{"formula": "α-cristobalite SiO2(101) with 4.9 single silanols per nm²", "case": "C atom (in C2H7AlN; bonded to 3 H and C) of the adsorbed product of the step O-AlEt2* + NH3 → O-AlEt(NH2)* + C2H6 (earlier: AlEt3 monomer binds at O-H and loses Et as C2H6), coverage 0.61 per nm²", "xc": "r2SCAN ΔSCF on r2SCAN+rVV10 geometries", "remark": "not checked against measurements; the product may have lower forms", "C 1s CLS (zero at C attached to 3 H and C in gas-phase AlEt3) [eV]": -0.60, "initial-state part of the C 1s shift (relative to C bonded to 3 H and C in gaseous AlEt3) [eV]": -0.01, "final-state (screening) part of the C 1s shift (relative to C bonded to 3 H and C in gaseous AlEt3) [eV]": -0.59}
{"formula": "InGaZnO4 in a low-density amorphous state at 5.53 g/cm³", "case": "Zn atom (neighbours O at 1.89 and 1.93 Å; H at 1.68 and 1.75 Å; nearest metal Ga at 3.15 Å; 1.68 Å from the defect) at an O vacancy holding two H (charge +1; as two H on metals; the missing O was bonded to 1 Ga and 2 Zn; nearest metals Zn at 1.8 Å, Ga at 2.2 Å, Zn at 2.5 Å, Zn at 3.3 Å and Ga at 3.7 Å)", "xc": "r²SCAN", "remark": "a learned potential made the glass; the structure isn't a minimum in HSE06; this form is never the stable one in HSE06", "atomic s spin population ρs in the PAW sphere [electrons]": -0.011, "p-orbital spin population in the atom's PAW sphere [electrons]": 0.010, "d-projected spin population within the atomic PAW sphere [electrons]": 0.054}
{"formula": "a-InGaO (In:Ga = 1:1)", "case": "O atom (bonded to 2 In and 1 Ga; 2.61 Å from the defect) at an O vacancy holding one H (charge -1; as H on metal; the missing O was bonded to 1 In and 2 Ga; nearest metals In at 1.5 Å, Ga at 1.7 Å, Ga at 2.7 Å, Ga at 3.5 Å and In at 3.7 Å)", "xc": "HSE06 on r2SCAN geometries", "remark": "such values missed their lab check; a learned potential made the glass; metals trap two of the electrons, and in HSE06 such forms are almost never as stable as charge +1", "nuclear quadrupole coupling constant C_Q of ¹⁷O [MHz]": 4.51}
{"formula": "AlMe2(OiPr) adsorbed on Si(100)-(2×1), with one Cl on each dimer atom", "case": "not dissociated, surface concentration 0.85E14 cm-2", "xc": "RPBE-D3//r2SCAN+rVV10", "remark": "not checked against measurements; counts from the monomer, though the vapour can be largely dimers; at best metastable, as a reacted form is lower in r2SCAN+rVV10", "E_slab+ads − E_slab − E_ads,free [eV]": -0.41}
{"formula": "wurtzite GaN with 8.33% Mg and 8.33% Hf on the cation sublattice", "case": "σ = 0, monodomain, single SQS configuration, Ga40Mg4Hf4N48", "xc": "DFT-LDA", "remark": "the same calculation in r2SCAN+rVV10 missed its lab check", "piezoelectric strain constant d33 [pm/V]": 5.7, "piezoelectric strain constant d31 [pm/V]": -2.5, "piezoelectric strain constant d15 [pm/V]": -3.7, "piezoelectric strain coefficient d33,f of a laterally clamped film, along c [pm/V]": 3.99}
{"formula": "CH3NC(CH3)NCH* → CH3NC(CH3)NC* + H* on Ru(10-15)", "xc": "rev-vdW-DF2", "remark": "this method missed its lab check", "Ea from the adsorbed reactant [eV]": 0.41}
{"formula": "amorphous HfO2 surface bearing 6.7 OH groups per nm²", "case": "reaction O-H* + HfCp(NMe2)3 → O-Hf(C5H5)(NMe2)2* + HNMe2 (HfCp(NMe2)3 = (cyclopentadienyl)tris(dimethylamido)hafnium) at a full inhibitor layer of trichloro(propyl)silane (bound by Si(nPr)Cl3 + H* → SiC3H7Cl2* + HCl; 2.5 per nm²), less one molecule per cell,, A = 1.19 nm², P = 10 Pa", "xc": "transition-state theory on r2SCAN+rVV10", "remark": "not checked against measurements; a surface atom is drawn up, over an unknown barrier; from a constrained structure, not a true saddle; one patch of a glass that a learned potential made; the top may be a constrained point on the way into the layer; with estimated vibrations", "Arrhenius Ea of the reaction from the adsorbed state at 250 °C [eV]": 1.45, "log10 of the pre-exponential factor for the reaction from the adsorbed state in s⁻¹ at 250 °C": 8.1, "decadic logarithm of the rate coefficient in s⁻¹ for reaction out of the adsorbed state at 250 °C": -5.9, "decadic logarithm of the reverse reaction rate constant, k in s⁻¹, at 250 °C": 5.6, "log10 of the reactive sticking probability at 250 °C": -15.7}
{"formula": "Mo", "sg": "Im-3m", "case": "freestanding 0.16 nm (100) film, thickness 1 ML, temperature 300 K, current direction [011]", "xc": "r²SCAN", "remark": "not checked against measurements; the relaxation wasn't fully converged; magnetic here, unlike the bulk, perhaps spuriously", "ballistic conductance per unit width [G₀/nm]": 3.89, "ballistic conductance per unit cross-sectional area [×10¹⁵ S/m²]": 1.91, "per-area ballistic conductance ratio (G/A)/(G/A)_bulk": 1.66, "(σ/τ)/(σ/τ)_bulk at equal constant τ": 1.19, "percentage of ballistic conductance carried by majority-spin electrons [%]": 69}